Simulation summary

An In atom (neighbours O at 2.02, 2.08, 2.10, 2.10 and 2.36 Å; nearest metal Ga at 3.20 Å; 3.57 Å from the defect) at interstitial H (charge 0; as H on metal; nearest metals Zn at 1.7 Å, Zn at 1.7 Å, Ga at 3.1 Å, Ga at 3.2 Å and Zn at 3.4 Å) in am-InGaZnO<sub>4</sub> was studied in LAK on r2SCAN geometries (remark: a learned potential made the glass; the structure isn't a minimum in HSE06; the isotropic part lacks core polarization; this form is never the stable one in HSE06), where its isotropic part of the ¹¹⁵In hyperfine tensor equals -27.1 MHz, its principal value of A(¹¹⁵In) with the smallest magnitude equals -26.4 MHz, its principal value of A(¹¹⁵In) with the second-largest magnitude equals -27.0 MHz and its largest-magnitude principal value of the ¹¹⁵In hyperfine tensor equals -28.1 MHz.